With r²SCAN-L, we obtain for the point defect I<sub>Te</sub> (next to 3 Cu and 2 Ti) in a sheet of Cu<sub>2</sub>TiTe<sub>3</sub> (8.33% I) (remark: doubtful) an electron work function of 4.2 eV.

With DFT (LDA), we obtain for the (11-20) surface of Hf4InC2As (P-6m2) (8.3 Å film) (remark: doubtful: it includes the strain energy of another functional's geometry) an E<sub>surf</sub> of 2.5 J/m^2.

Calculations on the (11-20) surface of Sr2Ag2PBi (P3m1) (9.3 Å film) with hybrid DFT (HSE06) yield an E<sub>vac</sub> − E<sub>VBM</sub> of 4.1 eV.

Calculations on C substituting for N (site 2 of 3) in Hf3Zr2TiN6 (P-3m1) (1 in 24) with DFT (r2SCAN) yield a cell length a of 3.190 Å, a lattice parameter c of 15.62 Å, a mean distance between the dopant and its 6 nearest neighbours of 2.258 Å and a change in average atomic volume of 0.343 %.

Calculations on Y<sub>4</sub>ZnPdAu<sub>2</sub>Al<sub>8</sub> (Cm, no. 8) with DFT (r2SCAN) yield a volume of 19 Å^3/atom.

Calculations on chromium aluminum carbide (Cr<sub>2</sub>AlC) (R-3m, no. 166) with DFT (r2SCAN) yield an electronic density of states near the Fermi level (within about 0.4 eV) of 0.649 states/eV per atom, a spin polarization ratio near the Fermi energy of -24.82 % and a maximum spin magnetic moment on a single atom of 0.939 Bohr magnetons.

Calculations on the point defect C<sub>N</sub><sup>0</sup> in TiNb<sub>3</sub>C<sub>2</sub>N<sub>2</sub> (I4/mmm, no. 139) (32-atom cell, from the pure elements) with hybrid DFT (HSE06) (remark: doubtful: it includes the strain energy of another functional's geometry) yield an E<sub>f</sub> of 0.8 eV.

Calculations on the (110) face of HfTiNbSi<sub>6</sub> (Imm2, no. 44) (6.9 Å film) with DFT (r2SCAN) yield an electron work function of 3.8 eV.